Within MACE-MPA-0+D3(BJ) (machine-learned potential), GaAl3O6 [R32] is found to have a ΔE relative to the R3 configuration of 8.308 meV per atom.